Calculated properties

| crystal | space group | system | observed | functional | remark | result |
|---|---|---|---|---|---|---|
| Ta3Ru | Pm-3n | - | - | r²SCAN | - | a-axis lattice constant 5.134 angstrom |
| Ir2CoNiAl4 | P4/mmm | Ag substituting for Ni, 1 in 4 | - | r²SCAN | - | a-axis lattice constant 4.212 angstrom; c-axis length 5.834 angstrom; average bond length at the dopant site (8 nearest neighbors) 2.663 angstrom; volume change per atom 1.738 % |
| Y2GeSb | Cmcm | - | - | PBEsol | without LO-TO splitting | maximum zone-center phonon frequency (no LO-TO splitting) 208 cm-1 |
| MgPtPd4 | Cmmm | (100) surface, 7.8 Å film | - | EAM (force field) | - | surface formation energy 1.35 J/m² |
| CoNi5 (11-20) | P-6m2 | film 4.9 angstroms in thickness | - | r²SCAN | - | surface formation energy 2.51 J/m² |
| ordered BeSiAs1.5P0.5 | Pm | - | - | PBEsol | - | bulk modulus K 82 GPa |
| HgCN2 | P2_1/c | substitutional Ge on the N site (Ge(N)) (3-fold site), substituted fraction x = 1/16 | - | rVV10 | - | a-axis lattice constant 5.603 angstrom; lattice parameter b 7.397 angstrom; c-axis length 7.009 angstrom; mean nearest-neighbor distance dNN of the dopant site 1.977 angstrom; volume change per atom 5.367 % |
| Cs2Ru4AsP3 | Amm2 | - | - | r²SCAN | - | bulk modulus K 53 GPa |
| CaLaSi2 (001) | Cmcm | film 13.1 angstroms in thickness | - | GAM | - | work function 3.58 eV |
| Fe2TiO5 | C2/c | substitutional Ni on the Fe site (Ni(Fe)), substituted fraction x = 1/8 | - | PBEsol | - | total spin magnetic moment of the cell 2 μ_B; maximum local spin moment 3.380 μ_B |
| ordered ZnGa1.5Al1.5 (010) | Immm | film 9.9 angstroms in thickness | - | r²SCAN | - | calculated band gap Eg 0.00 eV |
| NiPd5Sn8 | P1 | - | - | HSE06 | doubtful: it includes the strain energy of another functional's geometry | energy of mixing ΔE_mix (reference states: Ni3Sn4 and Pd3Sn4, both in space group C2/m) 5.782 meV per atom |
| ordered CuGa0.5Al0.5SSe | C2 | substitutional Cl on the S site (Cl(S)), dopant: Cl, 25% | - | optPBE-vdW | - | total spin magnetic moment of the cell 0.919 μ_B; maximum local spin moment 0.247 μ_B |
| Ti4NbAl5 | Cm | neutral interstitial Nb (Nb(i)), 30-atom host supercell | - | vdW-DF2 | doubtful: a label or description may not fit the structure that was computed | DOS within ~0.4 eV of EF 0.784 states/eV per atom |
| ordered Ta0.5Nb0.5C (100) | P4/nmm | film 6.3 angstroms in thickness | - | PBEsol | - | DOS within ~0.2 eV of EF 0.420 states/eV per atom |
| Au3Cu2 | I4/mmm | (110) surface, 8.0 Å film | Cu0.4Au0.6 (alloy): mean surface energy 0.91 J/m² (1123 K) | r²SCAN | - | surface formation energy 1.25 J/m² |
| V2AuS4 (100) | Imm2 | film 7.8 angstroms in thickness | - | r²SCAN | - | work function 4.91 eV |
| Rh4Pt5Zn | P4/mmm | (110) surface, 7.7 Å film | - | TM | - | calculated band gap Eg 0.00 eV |
| KLuO2 | P63/mmc | (11-20) surface, 6.7 Å film | - | HSE06 | - | calculated band gap Eg 3.10 eV |
| Sc5SbTe5 | P-1 | neutral Te vacancy (V(Te)) (site 3 of 3), 33-atom host supercell | - | r²SCAN | - | DOS within ~0.4 eV of EF 0.499 states/eV per atom |
| MoSi2-type Ti2Pd | I4/mmm | substitutional Al on the Ti site (Al(Ti)), substituted fraction x = 1/18 | - | SG4 | - | DOS within ~0.4 eV of EF 0.827 states/eV per atom |
| HgSbAs | P3m1 | substitutional Si on the Sb site (Si(Sb)), substituted fraction x = 1/9 | - | HSE06 | doubtful | DOS within ~0.4 eV of EF 0.232 states/eV per atom |
| WMn2Ga | Fm-3m | - | - | PBEsol | - | DOS within ~0.4 eV of EF 0.828 states/eV per atom; spin polarisation in the vicinity of the Fermi level -44.59 %; maximum local spin moment 0.545 μ_B |
| CuZnTe2 (11-20) | P3m1 | film 4.1 angstroms in thickness | - | PBEsol+D3(BJ) | - | DOS within ~0.2 eV of EF 0.512 states/eV per atom |
| BaSr2Fe2PbO9 | P-3m1 | - | - | PBEsol | - | cell volume per atom 12.5 Å^3/atom |
| Ni2PtAg5 | Cmmm | - | - | PBEsol | - | bulk modulus K 153 GPa |
| Al | R-3m | - | Al (phase not stated): band gap 0 eV (a metal, no gap) | SCAN+rVV10 | - | calculated band gap Eg 0.00 eV |
| Mg6Ga5Al | Immm | - | - | r²SCAN | - | DOS within ~0.4 eV of EF 0.321 states/eV per atom |
| Zr3RuLiZn | I4/mmm | - | - | PET-OMAD-S (machine-learned potential) | - | polycrystalline shear modulus in the Voigt-Reuss-Hill approximation 39.07 GPa; isotropic Young's modulus in the Voigt–Reuss–Hill (VRH) scheme 104.4 GPa; Γ-point frequency of the computational cell's topmost phonon branch 398.5 cm-1; energy of mixing ΔE_mix (reference states: Zr3RuZn2 and Zr3RuLi2, both in space group P4/mmm) -31.58 meV per atom; Poisson's ratio (Voigt–Reuss–Hill average) 0.336; polycrystalline longitudinal sound velocity 4.735 km/s |
| C38-type MnAlGe | - | substitutional Si on the Mn site (Si(Mn)), dopant: Si, 25% | - | PBEsol | - | a-axis lattice constant 3.904 angstrom; c-axis length 5.756 angstrom; average bond length at the dopant site (12 nearest neighbors) 2.640 angstrom; volume change per atom 1.667 % |
| La3CoAl3Sn2 | P-62m | - | - | LDA | - | DOS within ~0.2 eV of EF 0.558 states/eV per atom |
| Ni4Au2Si7 | - | (001) film, about 8 Å thick, with Pd for the outermost Ni | - | PBEsol | - | DOS within ~0.2 eV of EF 0.402 states/eV per atom |